Formula  System  Method  Remark  Infrared intensity (per cell, field normal to the surface) [km/mol]
hydroxylated α-cristobalite SiO₂(101) (single silanols, 4.9 OH/nm²)  band of the Si-O stretch of OH bonded to Si (mixed with the motion of the slab's own bonds; 2 modes per cell) at the reacting site after the step O-H* + SiH2I2 → O-SiH2I* + HI, 1.6 nm² supercell  GGA-PBEsol  not checked against measurements; the product may have lower forms  63